Calculated properties

compound; space group; system; theory; remark; result
polar orthorhombic Hf0.5Zr0.5O2 whose cation sites are 6.25% Gd and 3.12% Si, with 1.56% of the O sites vacant to compensate; -; zero stress, single Zr15Hf14Gd2SiO63 SQS, lowest-energy unconstrained switching path found, 32 f.u. reversed; r2SCAN+rVV10; not checked against measurements; switching barrier 26.4 meV per formula unit
reactant complex of the gas-phase reaction Si(CH3)3(NHSi(CH3)3) + SiH3OH → Si(CH3)3(OSiH3) + Si(CH3)3(NH2); -; "singlet; second reactant: a molecular model of a lone silanol, in its smallest model; surface modeled: silica"; PBE0-D3(BJ)//ωB97X-D3(BJ); not checked against measurements; enthalpy at 298 K relative to the separated reactants -33.5 kJ/mol
amorphous HfO2 with 6.7 OH/nm²; -; inhibitor layer of trimethylamine (bound by NMe3 → NMe3*), supercell area of 1.19 nm²; rev-vdW-DF2//r2SCAN+rVV10; "r2SCAN+rVV10 missed its lab check on layers' densities and losses; one more molecule would fit; one patch of a glass that a learned potential made; this layer may not form"; "reaction energy per added molecule (from 0.8 to 1.7 per nm²) -0.56 eV; reaction energy per added molecule (from 1.7 to 2.5 per nm²) -0.55 eV"
NH2NH adsorbed on Ru(0001); -; -; rev-vdW-DF2; this method missed its lab check; formation energy (against NH3(g) and H2(g)) 0.04 eV
BH3 on fluorinated alpha-Al2O3(0001) with 15.3 bridge-bonded F per nm²; -; molecular adsorbate, areal density 0.73 nm⁻²; r2SCAN+rVV10; -; "net Bader charge on the adsorbate 0.00 e; vacuum level shift on adsorption 0.11 eV"
isolated neutral Al–Cl atom pair; -; pair energy minus the sum of the isolated-atom energies, lowest state found; scalar-relativistic PBE0; not checked against measurements; "interaction energy (1.5 Å apart) 2.748 eV; interaction energy (1.6 Å apart) -0.527 eV; interaction energy (1.8 Å apart) -3.875 eV"
Si(100)-(2×1), with one H on each dimer atom; -; "etch step (*Si)2SiH2 → the surface without it + SiH2(g) (SiH2 leaving; once the site has reacted with 1 H2), 1.18 nm² cell"; r2SCAN+rVV10; -; zero-point correction to the reaction energy (to the separated products) -0.20 eV
zinc-blende Si0.5Ge0.5; F-43m, no. 216; point defect Ni(Si), atomically ordered alloy, net magnetization 2 μB/cell (q = 0), 1 μB/cell (q = -1); HSE06; "the same atoms are lower as another defect; the spin is unsure; from an extrapolated curve; such barriers missed their lab check, and real ones can be far lower"; classical capture barrier from the configuration-coordinate curves (hole capture at charge -1) 0.12 eV